Crystal & Symmetry & Case & Method & Remark & Result \\
\hline
beta-Ga2O3 & C2/m & vacancy on O's site, fourfold O site, neutral & HSE06 (partly with r2SCAN force constants) + T-matrix & not checked against measurements; a lower structure may have been missed; this charge state may not be the stable one & lowest resonant phonon-scattering frequency, sharp or broad, from the scattering phase shifts 2.3 THz \\
wurtzite gallium mononitride & P63mc & Mn on the Ga site adjacent to O on the N site, charge 0, spin 5/2, about Cs symmetry, nucleus: Ga with 4 N at 1.90 to 1.96 Å, 3.19 Å from the atom with the most spin, mean of 2 alike & r2SCAN on HSE06 geometries & the isotropic part lacks core polarization; in a test radical the isotropic part was over 25% off the all-electron value & ⁶⁹Ga isotropic hyperfine coupling 11.6 MHz; ⁶⁹Ga anisotropic hyperfine parameter b (A∥ = a + 2b) 0.63 MHz \\
hydroxylated bixbyite In2O3(111) surface with a bridging OH density of 3.4 nm⁻² & - & reaction O-H* + SiH3(NiPr2) → O-SiH3* + HNiPr2 (first ligand exchange), 1.78 nm² surface cell & ωB97M-V//r2SCAN+rVV10 & r2SCAN+rVV10 missed its lab check on barriers; a barrierless path may exist; a lower path may exist; the saddle may be that of another motion & transition-state energy relative to the adsorbed state 0.37 eV; TS energy vs. separated reactants -0.48 eV; Ea,rev (from adsorbed products) 0.73 eV \\
amorphous Al2O3 sandwiched between Mo(110) electrodes with 6.2 additional O atoms/nm² & - & O atom (bonded to 3 Mo at 2.07 to 2.18 Å; 3.3 Å from the defect's centre; 1.3 Å outside the electrode's outer plane) at Ti on Al's site (2.3 Å into the amorphous Al2O3 from the electrode's outer plane) in a stack & r2SCAN ΔSCF & atoms' shifts narrowly missed their lab check; one small model of the interface; the stack has a lower, rebuilt form; includes a wider rearrangement of the stack; atoms move off their sites & defect-induced shift in the O 1s binding energy of the same atom -0.62 eV \\
polar orthorhombic (Pca21) Hf0.5Zr0.5O2 with La on 12.5% of the cation sites and F on 6.25% of the anion sites & - & stress-free, one Hf14Zr14La4O60F4 SQS, monodomain, 1 = long axis, 3 = polarization direction with fluorite as the nonpolar reference & r2SCAN+rVV10 & not checked against measurements & elastic stiffness constant C44 81 GPa; elastic stiffness constant C55 75 GPa; elastic stiffness constant C66 99 GPa \\
an O vacancy near the interface of amorphous HfO2 on amorphous SiO2 (model 2) & - & 1.2 Å into the amorphous SiO2 from interface 1, total charge 0, reaction: Si-Si + HF → Si-F + H-Si & r2SCAN+rVV10 + transition-state theory with a kT/h prefactor & one path at one site in one model; an end point may not be fully relaxed; may include a change elsewhere in the stack; the products have a lower arrangement; not checked against measurements & log10 of the backward rate constant in s⁻¹, including ZPE correction, at 125 °C -11.0; log10 of the backward rate constant in s⁻¹, including ZPE correction, at 400 °C -1.0 \\
tetragonal CuAl2 (copper dialuminide) & I4/mcm & (101) face, C16, 18.7 Å slab model, p(1×1), relaxed, layer spacing d = 1.20 Å at the cleavage plane, both terminations Al, Al lying 1.80 Å under the highest surface atom & DFT-r2SCAN & - & out-of-plane displacement Δz from the bulk site (positive outward) -0.07 Å; magnitude of the lateral shift from the unrelaxed bulk position 0.07 Å; partial charge from Bader analysis 1.08 e; nearest Al–Cu separation 2.526 Å \\
the reaction SiH4* → SiH3* + H* on Rh(111) precovered with 1.3 hfac per nm² & - & 1.57 nm² cell, hfac: hexafluoroacetylacetonate & r2SCAN+rVV10//rev-vdW-DF2 & the same calculation in rev-vdW-DF2 missed its lab check on clean surfaces' barriers; an adsorbed state may be short-lived; only a state on top of the layer, and a chemisorbed one may have been missed; it may split as it lands; no saddle, as the path falls straight to the products; the slab's lower magnetic state isn't used; further bonds break past the saddle & proposed-path barrier height above the adsorbed initial state 0.02 eV \\